Calculated properties

Crystal, Space group, System, Method, Remark, Result
Ni3Si, Pm-3m, Si vacancy, RPBE + defect scattering theory, not checked against measurements; may not be converged with the cell's size; it's magnetic in only some functionals, dilute-limit defect resistivity per at.% 39.4 μΩ cm per at.%
"antipolar o-ZrO2 (210) film (Pbca, freestanding, 7 cation layers thick)", -, "indexed on a 10.1 × 5.3 × 5.1 Å cell, bare", r2SCAN+rVV10, this method missed its lab check, "deviation of the cation interplanar spacing d_1,2 from its bulk value (planes indexed from the higher-vacuum-level surface) -11.2 %; deviation of the cation interplanar spacing d_2,3 from its bulk value (planes indexed from the higher-vacuum-level surface) 7.2 %; deviation of the cation interplanar spacing d_3,4 from its bulk value (planes indexed from the higher-vacuum-level surface) -1.0 %; deviation of the cation interplanar spacing d_4,5 from its bulk value (planes indexed from the higher-vacuum-level surface) -2.7 %; deviation of the cation interplanar spacing d_5,6 from its bulk value (planes indexed from the higher-vacuum-level surface) 7.5 %; deviation of the cation interplanar spacing d_6,7 from its bulk value (planes indexed from the higher-vacuum-level surface) -17.1 %"
tetragonal P42/nmc Hf0.5Zr0.5O2 with Mg substituting 3.12% of the cation sites and charge-compensating vacancies on 1.56% of the O sites, -, "clamped to the polar phase's (001) plane at -2% biaxial strain, in its own lowest orientation, one quasi-random Zr16Hf15MgO63 cell", r2SCAN+rVV10, -, Bader charge of Mg (average) 1.77 e; Bader charge of Hf (average) 2.73 e; Bader charge of Zr (average) 2.69 e; Bader charge of O (average) -1.36 e
gas-phase dissociation OiPr → Me2CO + H, -, parent molecule: isopropoxyl radical, PBE0-D3(BJ)//ωB97X-D3(BJ), not checked against measurements, 0 K bond dissociation energy 0.53 eV
short-circuited metal-insulator-metal stack of hexagonal wurtzite AlN(0001) with RuO2-terminated SrRuO3(001) on both sides, -, "8 cation planes thick, cubic perovskite SrRuO3 strained to fit the film, single domain, planes counted from the interface that the polarization points away from", r2SCAN+rVV10, not checked against measurements; an electrode reconstructed; an interface reacted, plane-resolved DOS at E = EF in cation plane no. 1 0.0075 per eV per cation; plane-resolved DOS at E = EF in cation plane no. 2 0.00043 per eV per cation; plane-resolved DOS at E = EF in cation plane no. 3 4.5e-05 per eV per cation; plane-resolved DOS at E = EF in cation plane no. 4 6.7e-06 per eV per cation; plane-resolved DOS at E = EF in cation plane no. 5 1.2e-05 per eV per cation; plane-resolved DOS at E = EF in cation plane no. 6 0.00013 per eV per cation
gaseous Au(C2H4), -, name: (ethylene)gold, ωB97M-V//ωB97X-D3(BJ), -, Au 6s weight in the hole orbital created by vertical ionization 81 %; C 2p weight in the hole orbital created by vertical ionization 10 %; proportion of the orbital losing an electron on vertical ionization that is not described by the free atoms' occupied shells 4 %; RMS radius of the orbital vacated by vertical ionization 1.9 Å
the extrinsic stacking fault on (1 1 1) with displacement vector 1/6[1 1 -2] on each of two planes in fcc Cu, -, -, r²SCAN, -, radius of the largest sphere containing no nuclei 1.79 Å
reaction Mo(C6H6)2* + O* → Mo(C6H6)* + cyclo[CH(O)CHCHCHCHCH]* on Mo(110) precovered with 9.1 O per nm², -, 1.75 nm² cell, rev-vdW-DF2, "the barrier may be far too high, as the path may not begin at the reactant's lowest pose; a lower path, on which other bonds change too, may exist; DFT didn't follow the whole path", "breaking Mo-C bond distance at the TS 2.12 Å; d(C–O) at the transition state for the incipient bond 2.63 Å; ν‡ (magnitude of the imaginary frequency, fixed slab) 38 cm⁻¹; q_Bader(ads) at the TS -1.34 e; ZPE correction to the forward barrier -0.01 eV"
Ir(111) surface alloy with 25 at.% Ta in the outermost layer, -, -, RPBE, the added element's arrangement is assumed, vacuum work function 5.1 eV
bare InP(110), -, "reaction SiH4(g) → SiH3* + H* (dissociative adsorption; SiH3 goes to the P atom and H to the In atom) at two top atoms that surface each other across a trough (bare In and bare P), 1.47 nm² cell", transition-state theory on HSE06-D3(BJ)//r2SCAN+rVV10, r2SCAN+rVV10 missed its lab check on barriers, log10 of the number of barrier crossings per second per free site from the gas at 1 Torr and 400 °C 2.8; log10 of the number of barrier crossings per second per free site from the gas at 1 Torr and 550 °C 2.7; log10 of the number of barrier crossings per second per free site from the gas at 1 Torr and 700 °C 2.7; log_10 k(400 °C) for barrier crossing by the adsorbed reactant (k in s⁻¹) 8.6; log_10 k(550 °C) for barrier crossing by the adsorbed reactant (k in s⁻¹) 9.0; log_10 k(700 °C) for barrier crossing by the adsorbed reactant (k in s⁻¹) 9.2
amorphous fluorinated silicon oxide (SiOF) with 7 at.% fluorine (simulation cell Si36F8O68), -, "reaction Si-F + H2 → Si-H + HF of one molecule with one Si-F bond, at one 1.59 Å bond picked for a low transition state, with the attacked Si bonded to F at 1.59, O at 1.60, O at 1.60 and O at 1.62 Å, and the leaving F to 1 Si", transition-state theory on r2SCAN+rVV10, not checked against measurements; the glass is a bond-switching model; no tunnelling or back reaction, "log10(A/s⁻¹) at 25 °C (ZPE term included in A) 8.9; log10 of the rate constant in s⁻¹ from the pre-reaction complex at 400 °C -10.3; log₁₀ of the pseudo-first-order rate constant per bond in s⁻¹, in equilibrium with gas at 1 bar and 400 °C -12.2; log10(A/s⁻¹) at 400 °C (ZPE term included in A) 9.0; log10 of the rate constant in s⁻¹ from the pre-reaction complex at 900 °C -2.2; log₁₀ of the pseudo-first-order rate constant per bond in s⁻¹, in equilibrium with gas at 1 bar and 900 °C -4.1"
glassy Zr2Al2O7, -, "reaction Al-O + NH3 → Al-NH2 + H-O of one molecule with one Al-O bond, lowest found in a search over such bonds", rev-vdW-DF2 on r2SCAN+rVV10 geometries, the same calculation in r2SCAN+rVV10 missed its lab check on reaction energies; a learned potential made the glass; the search is unsure in glasses with a metal; the attacked bond doesn't fully break, E(product) − E(empty glass) − E(free molecule) 0.40 eV
amorphous InGaZnO4 capped with amorphous Al2O3, -, In atom (bonded to 4 O at 2.06 to 2.12 Å; 2.5 Å from the defect's centre; 0.4 Å into the amorphous Al2O3 from the interface) at an O vacancy (charge +2; 2.0 Å into the amorphous Al2O3 from the interface) in a stack, PBEsol ΔSCF on HSE06 geometries, atoms' shifts narrowly missed their lab check; one small model of the interface; includes a wider rearrangement of the stack; not converged with the cell's size, In 3d CLS vs. the same atom with the defect absent 0.53 eV; initial-state component of the In 3d CLS vs. the same atom in the defect-free cell 0.56 eV
glassy Al2SiO5, -, "reaction Si-O + HF → Si-F + H-O of one molecule with one Si-O bond, at one 1.58 Å bond picked for a low transition state, with the attacked Si bonded to 4 O, and the leaving O to 1 Si and 1 Al at an angle of 142° to the bond", PBE0-D3(BJ) on r2SCAN+rVV10 geometries, not checked against measurements; a learned potential made the glass; the search is unsure in glasses with a metal, pre-reactive complex energy relative to the separated reactants (free molecule and empty glass) -0.59 eV
isolated neutral Os–Pt diatomic system, -, "lowest electronic state found, relative to the separate atoms", scalar-relativistic r2SCAN, not checked against measurements, V(r = 1 Å) 310.2 eV
bare TiN(100), -, "surface Ti atom (bonded to 5 N, and to N of the adsorbate; 0.1 Å below the adsorbate-free surface's top heavy atom; one of 2 alike) beside intact adsorbed SiH(NMe2)3, coverage 0.86 per nm²", r2SCAN+rVV10, -, minimum bond distance r_min(Ti–N) 2.02 Å; distance from Ti to its farthest bonded N neighbor 2.28 Å; d(Ti–N_ads) 2.33 Å
wurtzite GaN with Li on 12.5% of the cation sites and Nb on 12.5% of the cation sites, -, "stress-free, one quasi-random Ga36Li6Nb6N48 cell, uniform polarization reversal through the layered hexagonal structure", PBEsol, the same calculation in r2SCAN+rVV10 missed its lab check; real films switch at far lower fields, "Ec,int from the path's maximum slope, forward direction 19.6 MV/cm; intrinsic coercive field for backward switching, from the steepest slope of the energy path 18.6 MV/cm"
tellurantimony (Sb2Te3), -, aluminum substitutional on antimony, DD-RSH-CAM, a further charge may be stable; this method missed its lab check, stable dopant charge state q (the only one) 0.00 e
InGaZnO4, P2/m, "Hg on Ga's site, Ga and Zn ordered in rows, charge 0, spin 1/2, about Cs symmetry, nucleus: Zn with 5 O at 1.98 to 2.18 Å, 2.07 Å from the atom with the most spin, mean of 2 alike", PBEsol on HSE06 geometries, -, CQ(⁶⁷Zn) 14.1 MHz; Voronoi spin population of the atom 0.006 electrons
the reaction Cu(CH3C(O)CHC(CH2)O)(P(CH3)3)* → Cu(P(CH3)3)* + CH3C(O)CHC(CH2)O* on Al-terminated θ-CuAl2(001), -, -, harmonic transition-state theory on r2SCAN+rVV10//rev-vdW-DF2, the same calculation in rev-vdW-DF2 missed its lab check on barriers; no saddle was found on the path; a reactant or product has no intact minimum, "log10 kb (s⁻¹ per site, unit coverages) at 300 °C 1.3"
amorphous In-Ga oxide (In:Ga = 3:1), -, "In atom (bonded to 5 O at 2.05 to 2.14 Å), defect-free, quenched sample 1", HSE06 on r2SCAN geometries, "such values missed their lab check, which had only other elements; a learned potential made the glass", ¹¹⁵In C_Q -64 MHz
pre-reaction complex of the gas-phase ligand exchange ScCl3 + SiH2Cl2 → ScHCl2 + SiHCl3, -, singlet, ωB97X-D3(BJ), -, distance between the Sc and Cl atoms whose bond is broken in the reaction 2.30 Å; Mayer bond index of the Sc-Cl bond that the reaction cleaves 0.97; distance between the Si and H atoms whose bond is broken in the reaction 1.47 Å; Mayer bond index of the Si-H bond that the reaction cleaves 0.94; Sc–H distance (bond formed in the reaction) 3.30 Å; Sc-H MBO (bond formed on reaction) 0.00
t-HfO2 (P42/nmc), -, "clamped to the polar phase's (111) plane at +1% biaxial strain, in its own lowest orientation", r2SCAN+rVV10, -, "cell volume per cation 33.22 Å3; σ∥ (mean in-plane stress, tensile positive) 2.0 GPa"
one K atom on free-standing graphene with a six-atom hole (one ring) whose 6 rim atoms each carry one H, -, -, r2SCAN+rVV10, this method missed its lab check, "Eb at the lowest-energy site, relative to the free atom (positive = bound) 1.39 eV; relative energy of the permeation transition state (reference: isolated atom) 0.50 eV; energy of the K atom at its global minimum site, bulk K as reference -0.47 eV; transition-state energy of through-layer migration, bulk potassium as reference 1.42 eV; energy at the global minimum site vs. adatom on the pristine sheet 0.07 eV; transition-state energy for passing through the sheet, relative to an adatom on the pristine sheet 1.96 eV"
isolated neutral As–Sr diatomic system, -, "lowest electronic state found, positive if the Sr end is positive", scalar-relativistic r2SCAN, -, dipole moment at a separation of 0.7 Å 3.30 D; dipole moment at a separation of 0.8 Å 3.59 D; dipole moment at a separation of 0.9 Å 3.79 D; dipole moment at a separation of 1 Å 3.91 D; dipole moment at a separation of 1.1 Å 4.01 D; dipole moment at a separation of 1.2 Å 0.77 D
gaseous TaEtCl2⁺, -, "doublet, rearranged, cation of: dichloro(ethyl)tantalum", ωB97X-D3(BJ), -, Hirshfeld charge q(Ta) 0.75 e; Hirshfeld charge on each Cl atom 0.01 e; Ta Hirshfeld spin population 0.89; Hirshfeld ρs per Cl atom 0.01
the reaction Ni(acac)* → Ni* + acac* on Ni(111), -, acac: acetylacetonate, harmonic transition-state theory on optB88-vdW//rev-vdW-DF2, the same calculation in rev-vdW-DF2 missed its lab check on barriers, "log10 k_fwd (s⁻¹) at 200 °C 3.3; log10 k_fwd (s⁻¹) at 300 °C 4.7; log10 k_fwd (s⁻¹) at 400 °C 5.7; log10 kb (s⁻¹ per site, unit coverages) at 300 °C 10.1"
P segregant at the Ta-terminated Ir(111)/WC-type TaN(0001) coincidence interface, -, "one solute atom per 1.02 nm², matched at 16:13 surface cells, rotated by 13.9°, TaN strained by 2.7% and 2.7%", PBEsol, "not checked against measurements; an idealized interface, with no sites tried inside the TaN", "solute binding energy at the most stable site relative to a substitutional site in bulk Ir, negative if bound -1.15 eV"
zinc-blende GaP, F-43m, "O on P's site, charge -1, no free-carrier scattering", HSE06 (partly with r2SCAN force constants) + T-matrix and Boltzmann transport, "the same calculation in r2SCAN missed its lab check on dopants that give free carriers; the defect's scattering is probably a little low; from a small supercell, whose images affect the defect strongly", "phononic thermal conductivity at 300 K with 1 × 10¹⁷ defects per cubic centimeter 113 W/mK; κ_lat(300 K) at a defect concentration of 1×10¹⁸ cm⁻³ 107 W/mK; κ_lat(300 K) at a defect concentration of 1×10¹⁹ cm⁻³ 78.8 W/mK; lattice thermal conductivity κL (300 K, 1e20 defects/cm³) 39.2 W/mK; lattice thermal conductivity at 300 K for a defect concentration of 1 × 10²¹ cm⁻³ 15.2 W/mK"
clean alpha-Al2O3 (0001), -, "ordered monolayer of the sulfonic acid C8H18O3S (R-SO3H → RSO3* + H*, R = octyl, H* on a surface anion), 5.11 molecules per nm², 1 per cell", rev-vdW-DF2, not checked against measurements, SAM formation energy per molecule vs the unfunctionalized surface and gas-phase precursor (negative if exothermic) -2.96 eV; reaction energy per unit area relative to the uncoated surface and gas-phase molecules (negative = favorable) -15.1 eV/nm²
low quartz (O2Si), -, "tin substitutional on silicon, with the pure elements as reservoirs", rev-vdW-DF2 with HSE06 band edges, not converged with the cell's size; not checked against measurements, defect formation energy at mid-gap 4.77 eV; ground-state defect charge for EF − EV = Eg/2 0.00 e
"Si0.5Ge0.5(100)-(2×1), with one H on each dimer atom", -, "F atom (in C4F6; bonded to C; F-C 1.37 Å; one of 3 alike) of reacted hexafluorobutadiene (inserted into a surface Ge-Si bond), coverage 0.82 per nm²", HSE06 ΔSCF on r2SCAN+rVV10 geometries, not checked against measurements; one random arrangement of the alloy; other products may be lower, ΔBE(F 1s) vs. F bonded to C at 1.31 Å in C4F6(g) -3.49 eV